Computed values

Formula	Case	Theory	Closest Sn–S distance [Å]
one Sn atom on free-standing monolayer 1H-TaS2 with one S vacancy in the upper face	where it lands from above	rev-vdW-DF2	2.81